[N12] SnGa6Cu3Ca3Si2 (C2) (remark: doubtful: it includes the strain energy of another functional's geometry): mixing energy relative to CaCuGa2Si and CaCuGa2Sn in the Imm2 structure = 8.489 meV per atom